First-principles data

RPBE run on AlN (space group F-43m), (110) surface, 12.4 Å film finished: ionization potential = 5.5 eV [measured: AlN (P63mc): ionisation energy = 9.5 eV (air-exposed epitaxial film, unchanged after sputter and anneal, synchrotron ARUPS)]
PBE+D3(BJ) run on SnPt2S3Se3 (space group Cm) finished: mean atomic volume = 21 A^3/atom
SevenNet-l3i5 (machine-learned potential) run on Fe2PtNi(110) surface (space group Pmmm), 4.3-Å-thick slab finished: surface energy σ = 1.4 J m⁻²
PBE+D3(BJ) run on VPt3Se8 (space group P-3m1), sheet, 1 layer finished: total magnetic moment per atom = 0.1 Bohr magnetons per atom
r2SCAN run on CSi7 (space group Cm) finished: mean atomic volume = 17 A^3/atom
AM05 run on Hf2TiZrO8 (space group Amm2) finished: mean atomic volume = 11 A^3/atom
LDA run on MoSeTe (space group P6_3mc), ultrathin sheet, layer count 2 (remark: doubtful) finished: hole effective mass (harmonic mean over directions) = 1.909 m_e
SevenNet-l3i5 (machine-learned potential) run on Pb2TeS (space group P4/mmm) finished: mean atomic volume = 32 A^3/atom